CaAg2Cu9 (C2/m), neutral Cu vacancy (site 3 of 3), 36-atom cell, from the pure elements / MACE-MPA-0 (machine-learned potential) / ΔEf 0.9 eV
intermetallic TiAl7 (P2/m) / HSE06 / average DOS within approximately ±0.4 eV of the Fermi level 0.373 states/eV per atom